Simulation summary

crystal; space group; system; functional; remark; result
non-crystalline In–Ga–Zn oxide with [In]:[Ga]:[Zn] = 2:1:3; -; "In atom (bonded to 6 O; to 5 O without the defect; 3.39 Å from the defect) at an O vacancy (charge +2; the missing O was bonded to 1 Ga and 2 Zn; nearest metals Zn at 2.0 Å, Ga at 2.4 Å, Zn at 2.7 Å, Zn at 2.8 Å and Ga at 3.3 Å)"; r2SCAN; "such values missed their lab check, which had only other elements; a learned potential made the glass; includes a lasting rearrangement of the glass"; "nuclear quadrupole interaction constant C_Q(¹¹⁵In) -155 MHz; quadrupolar asymmetry 0.80"
amorphous oxide of In and Zn in the atomic ratio 2:1; -; O atom (bonded to 4 In at 2.14 to 2.17 Å), pristine structure from quench run 5; r2SCAN; "such values missed their lab check; a learned potential made the glass; the sign means little, as η is near 1"; "electric quadrupole coupling constant C_Q of the O-17 nucleus -1.82 MHz; quadrupolar asymmetry 0.99"
clean monoclinic HfO2(001) surface; -; "C atom (bonded to H and 2 C, and to Hf of the surface; one of 2 alike) of intact adsorbed Ru(EtCp)2, 0.95 nm⁻² coverage"; r2SCAN ΔSCF on r2SCAN+rVV10 geometries; "not checked against measurements; the surface is metastable, as it has a lower form; partly dissociated, with a bond stretched by over 18%; a bond of the surface opens"; "core-level C 1s binding-energy shift (relative to C bonded to H, 2 C and Ru in gaseous Ru(EtCp)2, a mean over 2 such atoms) -0.02 eV; initial-state part of the C 1s shift (relative to C bonded to H, 2 C and Ru in gaseous Ru(EtCp)2, a mean over 2 such atoms) 1.11 eV; final-state (screening) part of the C 1s shift (relative to C bonded to H, 2 C and Ru in gaseous Ru(EtCp)2, a mean over 2 such atoms) -1.13 eV"
monoclinic ZrO2; P21/c; C on O's site next to Cl on O's site, charge 0, spin 1/2, on the O site with 4 Zr at a mean 2.21 Å and the O site with 3 Zr at a mean 2.09 Å, about C1 symmetry, nucleus: Cl with 3 Zr at 2.43 to 2.58 Å, 1 C at 2.49 Å and 3 O at 2.67 to 2.78 Å, part of the defect, 2.49 Å from the atom with the most spin; HSE06; this charge is never the stable one; "CQ(³⁵Cl) 13.0 MHz; η_EFG 0.71; atomic spin population (Voronoi partitioning) 0.093 electrons; local s-channel spin population (PAW-sphere projection) 0.008 electrons; site-projected net spin of p character (PAW sphere) 0.058 electrons; atomic d spin population ρd (PAW sphere) 0.009 electrons"
a-GeS2; -; reaction S-S + NH3 → S-NH2 + H-S of one molecule with one S-S bond, at one 2.06 Å bond picked as typical, with the attacked S bonded to 2 S, and the leaving S to 1 S and 1 Ge at an angle of 96° to the bond; r2SCAN on r2SCAN+rVV10 geometries; "not checked against measurements; a learned potential made the glass"; insertion energy of the intact molecule from the gas phase to a site beside the bond in the empty glass -0.22 eV
two-layer SnSSe on SnSe2 heterostructure in the AbC AcB stacking, with Se-Sn-S sequence from the bottom in the top layer; -; stacking listed bottom to top, anions in uppercase, layers strained to a common in-plane lattice constant; r2SCAN+rVV10; not checked against measurements; "top of the valence band at 0.24 of the distance from Γ to M referred to the vacuum level above -6.514 eV; layer 1 character of the valence-band maximum (bottom layer = 1) 96 %; layer 2 character of the valence-band maximum (bottom layer = 1) 4 %; CBM energy at the M point referenced to the top-surface vacuum level -5.507 eV; projected weight of the lowest-energy conduction band state on layer 1 from the bottom 47 %; projected weight of the lowest-energy conduction band state on layer 2 from the bottom 53 %"
TiSi2; Fddd; iridium diffusion via vacancies, substitutional on the Ti site, paired with V_Ti, lattice parameters a < b < c; optB86b-vdW on r2SCAN geometries; "the same calculation in r2SCAN missed its lab check; an upper bound"; activation energy for diffusion with a frozen-in vacancy concentration 3.49 eV
Si-H bond cleavage of cluster SiH(GeH3)2-H (SiGe model) by H2O(aq) helped by NH3; -; 3 additional explicit water molecules, 1 M etchant, associative pathway, not the lowest path found; ωB97M-V/SMD//B3LYP-D4; this method missed its lab check; effective activation Gibbs energy at 25 °C (maximum rise above the lowest preceding minimum, reactants included) 106.4 kJ/mol
Si(110) covered with hydrogen except at the reacting site; -; "band of the Si-H stretch of SiH2 bonded to Cl and Ge (the higher in wavenumber of 2 such; one mode per cell) at the reacting site after the step SiH2Cl2(g) → SiH2Cl* + Cl* (at two bonded surface atoms (bare Si and bare Ge)), computational cell 1.3 nm² in area"; r2SCAN+rVV10; the product may have lower forms; "harmonic vibrational frequency 2254 cm^-1; anharmonic frequency (Morse estimate) 2176 cm^-1; ν̃_harm with H replaced by ²H 1625 cm^-1"
Hf0.5Zr0.5O2 (orthorhombic) between TiN(111) contacts; -; "O atom (bonded to 2 Hf at 2.12 to 2.20 Å and 2 Zr at 2.18 to 2.31 Å; 3.3 Å from the defect's centre; 3.6 Å into the orthorhombic Hf0.5Zr0.5O2 from the electrode's outer plane that the polarization points towards) at interstitial F (1.1 Å outside the electrode's outer plane that the polarization points towards) in a stack"; r2SCAN; "one small model of the interface; the stack's own moments are left out"; Bader partial charge q of oxygen (ground state) -1.36 e
Zr at an Ta site in a-Ta39Al14N47; -; mean of the per-site values; PBEsol on r2SCAN geometries; "not checked against measurements; a learned potential made the glass"; energy of substitution with Zr and Ta chemical potentials taken from the bulk elements -0.93 eV
AlN; -; silicon-vacancy pair (Si_{Al}–V_{N}), charge -3, spin 1/2, about Cs symmetry, nucleus: N with 3 Al at 1.80 to 1.82 Å, 2.66 Å from the atom with the most spin, mean of 2 alike; DD-PBE0 on HSE06 geometries; -; "isotropic hyperfine parameter A_iso of ¹⁴N 26.9 MHz; nitrogen-14 anisotropic hyperfine parameter (A∥ − a)/2 4.55 MHz; atomic spin population (Voronoi partitioning) 0.094 electrons"
Ru(0001), with a quarter layer of O in hcp hollows (2×2); -; "C atom (in C2H5; bonded to 2 H and C, and to 2 Ru of the surface) of reacted ZnEt2 (split into C2H5Zn (on Ru) and C2H5 (on Ru)), coverage 0.57 per nm²"; RPBE ΔSCF on r2SCAN+rVV10 geometries; "not checked against measurements; other products may be lower"; core-level C 1s binding-energy shift (relative to C bonded to 2 H, C and Zn in gaseous ZnEt2, after adding the adsorbate-free surface's work function) -0.58 eV
the aqueous conversion of [As(H2PO4)2(OH)4]⁻ (octahedral, singlet, ligand bound by 2 phosphoryl O, protonated at phosphoryl O ×4) to [As(HPO4)(H2PO4)(OH)3]⁻ (trigonal bipyramidal, singlet, ligand bound by 2 phosphoryl O, protonated at phosphoryl O ×3); -; "balanced by liquid water; ligand, in any protonation state: phosphate"; PBE0-D3(BJ)/SMD//B3LYP-D4 with no outer waters; not checked against measurements; standard-state Gibbs free energy change (25 °C) 14.2 kJ/mol
Fe 3-mer on clean Ge(100) reconstructed p(2×2) with buckled dimers; -; energetically lowest form found, including reactive binding to the surface; PBEsol; "the same calculation in r2SCAN+rVV10 missed its lab check; may include a change of the surface itself; an atom lies within the surface; the lowest form lies wholly beneath the top layer; it reacts with the surface, and a lower structure may well be missing"; "cluster binding energy per atom vs. separated adatoms on the surface (positive = bound) -0.12 eV; E_f/atom, referenced to the bulk metal 0.51 eV; average energy per atom needed to remove all atoms of the cluster from the surface to vacuum as free atoms 5.15 eV"
Al diffusion along the coincidence interface of Cu(111) with Al-terminated α-Al2O3(0001); -; matched at 13:4 surface cells, rotated by 13.9°, Al2O3 strained by -4.2% and -4.2%; PBEsol; "the same calculation in r2SCAN missed its lab check; an idealized interface; the cell's two interfaces act on each other across the thin layer"; segregation energy, E_seg, with respect to the most stable bulk site in Cu (negative for attraction) -2.07 eV
NH2/NH-terminated β-Si3N4(0001) (6.0 NH2 nm⁻², 6.0 NH nm⁻²); -; band of the symmetric N-H stretch of weakly hydrogen-bonded NH2 bonded to Si (2 modes per cell) at the reacting site after the step N-H* + HfBr4 → N-HfBr3* + HBr, computational cell 1.5 nm² in area; PBEsol; "such values missed their lab check in r2SCAN+rVV10; the product may have lower forms"; intensity-weighted ⟨ν̃_harm⟩ 3311 cm^-1
MgO; -; scandium-hydrogen pair (Sc_{Mg}–H_{i}), q = 0, C3v; RPBE at r2SCAN's lattice; -; d(H–Sc) at the defect 1.715 Å
non-crystalline In–Ga–Zn oxide with [In]:[Ga]:[Zn] = 4:2:3; -; "O atom (bonded to 1 In and 2 Zn; to 2 In and 2 Zn without the defect; 2.80 Å from the defect) at an O vacancy with one H 2.7 Å away (charge -1; as H on metal; the missing O was bonded to 1 In, 1 Ga and 1 Zn; the metals nearest to the vacant site are Zn at 1.8 Å, In at 1.8 Å, In at 2.8 Å, In at 2.9 Å and Ga at 3.1 Å)"; r2SCAN; "not checked against measurements; a learned potential made the glass; metals trap two of the electrons, and in HSE06 such forms are almost never as stable as charge +1; without the cell's charged background, about 0.2 eV higher per unit of positive charge; with the core hole its sign may differ"; "initial-state O 1s core-level shift (CLS) from the mean O binding energy in the defect-free film -0.37 eV; O 1s binding energy shift in the initial-state approximation, relative to the same atom without the defect -0.09 eV"
one V atom on free-standing monolayer 1T-ZrS2 with two S vacancies, one in each face and as close as they can be; -; -; r2SCAN+rVV10; "this method missed its lab check; includes a lasting relaxation of the sheet; the empty opening is metastable"; "adsorption energy at the most stable site, relative to the isolated atom (positive = bound) 3.90 eV; energy at the top of the pass-through barrier, relative to the atom far from the sheet -2.72 eV; energy at the most stable site relative to bulk V 1.01 eV; relative energy of the pass-through transition state (zero: V atom in its bulk) 2.19 eV; ΔE_min (ref. adatom on pristine sheet) -0.14 eV; energy change from an adatom on the pristine sheet to the transition state for crossing the sheet 1.04 eV"
amorphous In-Ga oxide (In:Ga = 2:1); -; "Ga atom (neighbours O at 1.91, 1.91, 1.91 and 2.12 Å; H at 1.67 Å; nearest metal In at 3.13 Å; 1.67 Å from the defect) at an O vacancy holding two H (charge 0; as two H on metals; the missing O was bonded to 1 In and 2 Ga; nearest metals Ga at 1.9 Å, Ga at 2.0 Å, In at 2.5 Å, In at 3.1 Å and In at 3.3 Å)"; r2SCAN ΔSCF; "not checked against measurements; a learned potential made the glass"; gallium 2p core-level binding energy minus its mean value in the film without defects -0.09 eV
Si DB with three O nearest neighbours near the Si(001)/SiO2 interface (model #3); -; 3.6 Å into the amorphous SiO2 from interface 2, total charge 0, reaction: Si• + H2S → Si-SH + H; RPBE; "one path at one site in one model; not checked against measurements"; "energy of the reaction-path starting point relative to the neutral dangling bond and H2S at infinite separation 0.37 eV; EFS relative to neutral DB + H2S(g) 0.63 eV"
Rh(acac)(CO)* dissociation on Rh(100) (forming Rh(CO)* + acac*); -; acac: acetylacetonate; r2SCAN+rVV10//rev-vdW-DF2; this method puts whole depositions too far uphill; ΔEr (each adsorbed species calculated separately) 0.38 eV
surface step Al(CH3)3* + CuI* → Al(CH3)3I* + Cu* on the Al/Cu-terminated (101) surface of θ-CuAl2; -; -; harmonic transition-state theory on optB88-vdW//rev-vdW-DF2; "the same calculation in rev-vdW-DF2 missed its lab check on barriers; the surface itself rearranges; no saddle was found on the path; further bonds break past the saddle"; "lg(kf/s⁻¹) at 200 °C, site-normalised, unit coverages 10.9; lg(kf/s⁻¹) at 300 °C, site-normalised, unit coverages 11.5; lg(kf/s⁻¹) at 400 °C, site-normalised, unit coverages 11.8; log10 of the backward rate constant in site⁻¹ s⁻¹ at 300 °C and unit coverages 13.1"
non-crystalline In–Ga–Zn oxide with [In]:[Ga]:[Zn] = 2:1:1; -; "In atom (neighbours O at 2.02, 2.11, 2.17, 2.17 and 2.39 Å; nearest metal In at 3.14 Å; 4.36 Å from the defect) at an O vacancy with one H 3.4 Å away (charge 0; as H on metal; the missing O was bonded to 3 In and 1 Zn; the metals nearest to the vacant site are Ga at 1.7 Å, In at 1.8 Å, In at 2.3 Å, Zn at 2.9 Å and In at 3.6 Å)"; HSE06 on r2SCAN geometries; "not checked against measurements; a learned potential made the glass; this method's Ga and In couplings were 30 to 70% too small in two measured radicals; the isotropic part lacks core polarization; this form is never the stable one in HSE06"; "¹¹⁵In isotropic hyperfine coupling constant 115 MHz; ¹¹⁵In hyperfine interaction along the principal axis of weakest coupling 112 MHz; middle eigenvalue of the In-115 hyperfine matrix (ordered by magnitude) 113 MHz; ¹¹⁵In A-tensor principal value (largest by absolute value) 119 MHz"
FeAl; Pm-3m; under [110] uniaxial tensile stress; r2SCAN; "a lower, probably false magnetic state was set aside; run without spin, though a magnetic state lies lower at the highest stress"; "strain energy at 1% tensile strain 1.1 meV per atom; strain energy at 2.5% tensile strain 6.7 meV per atom; strain energy at 5% tensile strain 26.0 meV per atom"
clean, distorted cubic TaN(100) surface; -; S atom (bonded to H and C, and to Ta of the surface) of intact adsorbed BuSH, 0.65 nm⁻² coverage; RPBE ΔSCF on r2SCAN+rVV10 geometries; "not checked against measurements; the thin slab distorts; the surface is metastable, as it has a lower form; the slab is probably too thin, so it may be 0.4 eV off"; core-level S 2p3/2 binding-energy shift (relative to S bonded to H and C in gaseous BuSH, after adding the adsorbate-free surface's work function) -1.44 eV
GaN; -; silicon replacing nitrogen, zero net charge, N↑ − N↓ = 1; PBEsol; from a small supercell, whose images affect the defect strongly; "d(Si–Ga) for the 4th nearest Ga atom 2.25 Å; bond-stretching force constant k between Si and its 4th closest Ga atom 9.6 eV/Å²"
2H-WSe2 (P63/mmc) with P on 1% of the Se sites (3.2×10²⁰ cm⁻³); -; bulk layered crystal, periodic array of neutral dopants, at the undoped r2SCAN+rVV10 lattice, no spin-orbit coupling; TASK on r2SCAN+rVV10 geometries; the same calculation in HSE06 missed its lab check; calculated band-gap change ΔEg for jellium hole doping of the pure host to the same carrier concentration 0.002 eV
pristine Ir(111); -; "surface Ir atom (bonded to 9 Ir, and to C of the adsorbate; 0.1 Å above the adsorbate-free surface's top heavy atom; one of 3 alike) beside intact adsorbed HfCp(NMe2)3, 0.98 nm⁻² coverage"; PBEsol ΔSCF on r2SCAN+rVV10 geometries; "its lab check passed, but had no case like this; partly dissociated, with a bond stretched by over 18%"; "EB(Ir 4f7/2) (EF = 0, calibrated to one experimental line) 60.49 eV; iridium 4f7/2 core-electron binding energy shift (ΔCEBE) from the same level in the substrate -0.32 eV"
rutile SnO2; P42/mnm; Tc on Sn's site, charge +2, spin 1/2, about D2h symmetry, nucleus: Sn with 6 O at 2.04 to 2.17 Å, 3.76 Å from the atom with the most spin, mean of 4 alike; PBEsol on HSE06 geometries; the isotropic part lacks core polarization; "¹¹⁹Sn isotropic hyperfine parameter -80.4 MHz; ¹¹⁹Sn dipolar hyperfine coupling T (A∥ = a_iso + 2T) -5.03 MHz"
a single Mo adatom on Ag(111) under 3% of biaxial compression; -; -; PBEsol; not checked against measurements; activation energy for adatom hopping along the easiest direction 0.025 eV